First-principles data

Within DFT (PBEsol), the (11-20) facet of HgMgSeTe (space group P3m1, No. 156) (t_film = 4.4 Å) is found to have an E_vac − E_CBM of 3.76 eV.
The (110) facet of L10 FeNi (space group P4/mmm, No. 123) (t_film = 3.5 Å) was studied in DFT (PBE), where its DOS within ~0.2 eV of E_F equals 1.020 states/eV per atom, its DOS spin polarization near E_F equals -66.15 % and its maximum atom-resolved spin moment equals 2.899 μ_B.
The (10-10) facet of iron(II) selenide (space group P6_3/mmc, No. 194) (t_film = 6.4 Å) was studied in DFT (PBEsol), where its computed band gap E_g equals 0.00 eV.
Experiment gives MgO (Fm-3m) a bulk modulus of 162 GPa (300 K). Within DFT (PBEsol), magnesia (space group Fm-3m, No. 225) is found to have a compression modulus of 152 GPa.
Ga substituting for Ge in A15 V3Ge (space group Pm-3n) (1 in 8) was studied in PET-MAD-S 1.6 (machine-learned potential), where its substitution energy E_sub equals 0.62 eV.
Within DFT (PBEsol), the (11-20) facet of vanadium aluminum carbide MAX phase (space group P6_3/mmc, No. 194) (t_film = 7.2 Å) is found to have a DOS within ~0.2 eV of E_F of 0.740 states/eV per atom.
In the lab, SnO (P4/nmm) shows an electron affinity of 3.8 eV (printed film about 4 nm thick, UPS). Within PBE+D3(BJ), a sheet of alpha-stannous oxide (space group P4/nmm, No. 129) (2-layer slab) is found to have an E_vac − E_CBM of 3.52 eV.
The (010) facet of CCl2N2Sr2 (space group C2/m, No. 12) (t_film = 8.5 Å) was studied in DFT (PBEsol), where its computed E_g (direct) equals 3.338 eV.
Within DFT (PBE), In2PSb (space group P-4m2, No. 115) is found to have a lattice parameter a of 4.450 Å and a c of 6.308 Å.
A Na dopant on a Hf site (Na(Hf)) in CHfZr (space group Pmn2_1, No. 31) (1/8 substitution) was studied in PET-MAD-S 1.6 (machine-learned potential), where its substitution energy E_sub equals 3.09 eV.
CdMg8O10Zn (space group C2/m, No. 12) was studied in DFT (PBE), where its formation energy equals -2.38 eV atom⁻¹.
The (010) facet of C54-titanium disilicide (t_film = 4.1 Å) was studied in DFT (PBE), where its DOS within ~0.2 eV of E_F equals 0.769 states/eV per atom.
Ge6Si5Sn (space group Cm, No. 8) was studied in PET-OMat-S (machine-learned potential), where its Debye temperature (elastic) equals 387.3 K.
As measured, bulk Ag2O (Pn-3m) has a band gap of 1.2 eV (300 K). The (111) facet of cubic silver(I) oxide (space group Pn-3m, No. 224) (t_film = 8.1 Å) was studied in r2SCAN meta-GGA, where its computed band gap E_g equals 0.72 eV.
Within r2SCAN meta-GGA, a (010) film of CoCuSi2 (about 11 Å thick (on the ordered crystal's own axes), with Li for the outermost Cu) is found to have an electron work function of 2.41 eV.
Within r2SCAN meta-GGA, the (11-20) facet of As3Ga2In3P2 (space group R3m, No. 160) (t_film = 8.2 Å) is found to have a VBM depth below vacuum of 5.30 eV.
The (110) facet of delta-titanium dihydride (t_film = 9.3 Å) was studied in DFT (PBEsol), where its DOS within ~0.2 eV of E_F equals 0.556 states/eV per atom.
InN3ScY (space group P2/m, No. 10) was studied in MACE-MPA-0 (machine-learned potential), where its compression modulus equals 166 GPa.
The (10-10) facet of L11 CuNi (space group R-3m, No. 166) (t_film = 4.9 Å) was studied in DFT-LDA, where its electron work function equals 5.13 eV.
Within DFT (PBEsol), NbO8Sc2Ta (space group Cm, No. 8) is found to have a crystal density of 4.998 g/cm^3, an average nearest-neighbor distance of 1.933 Å, a lattice parameter a of 12.86 Å, a cell parameter along the b axis of 3.897 Å, a c of 6.821 Å and a ∠(a, c) of the conventional cell of 107.1 degrees.
The (11-20) facet of GaInNSb (space group R3m, No. 160) (t_film = 5.8 Å) was studied in DFT (PBEsol) (remark: doubtful), where its electron work function equals 4.68 eV.
ClCsI2Sn (space group P4/mmm, No. 123) was studied in revTPSS (remark: doubtful: it includes the strain energy of another functional's geometry), where its CsSnI3–CsSnCl3 mixing energy (Pm-3m endmembers as reference) equals 7.957 meV atom⁻¹.
Ba2GeSSe2Te (space group Pm, No. 6) was studied in DFT (PBEsol), where its mean atomic volume equals 30.9 Å3/atom.
Within PBE+D3(BJ), a sheet of WMoS4 (space group Cm) (2 layers) (remark: doubtful) is found to have an E_vac − E_CBM of 4.13 eV.